| Crystal | System | Method | Remark | Result |
|---|---|---|---|---|
| alpha-cristobalite SiO2 (101) surface carrying 4.9 × 10¹⁴ single silanols/cm² | band of the Si-O stretch of OH bonded to Si (mixed with the bend of OH bonded to Hf and Si; bend of OH bonded to Si; the higher in wavenumber of 2 such; one mode per cell) at the reacting site after the step Hf-O-H* + SiH3(NiPr2) → Hf-O-SiH3* + HNiPr2 (earlier: HfCl4 binds at O-H and loses Cl as HCl, then H2O replaces the grafted group's Cl with OH, releasing HCl (three times)), computational cell 1.6 nm² in area | rev-vdW-DF2 | the product may have lower forms | mean length of the bonds involved in the stretch 1.629 Å |
| β-Si3N4(0001) functionalized with OH at 6.0/nm² and NH at 6.0/nm² | band of the O-H stretch of hydrogen-bonded OH bonded to Si (2 modes per cell) at the reacting site before the step O-H* + SiMe3(NMe2) → O-SiMe3* + HNMe2, computational cell 1.5 nm² in area | r²SCAN+rVV10 | - | mean length of the bonds involved in the stretch 0.971 Å; Cartesian interatomic force constant along the bond 44.2 eV/Å²; d(H···N) 2.01 Å |